Computed values

zirconium cobalt phosphide ZrCo₆P₄ (space group P6̄m2, hexagonal), -1.2% (101̄0) biaxial strain / DFT (r2SCAN) / density of states within about 0.4 eV of the Fermi level: 0.634 states/eV per atom / energy relative to the unstrained cell: 4.678 meV/atom / mean in-plane stress, positive in tension: -5.529 GPa
Pt₅Pd₇ intermetallic (space group Cm, monoclinic) / DFT (r2SCAN) / density of states within about 0.4 eV of the Fermi level: 1.544 states/eV per atom